Computed values

1. gaseous iodomethane (CH3I), C atom (bonded to 3 H and I), molecule in isolation: r2SCAN on r2SCAN+rVV10 geometries ground-state Bader charge of C -0.22 e, final-state Bader charge of C, including the core-hole charge -1.13 e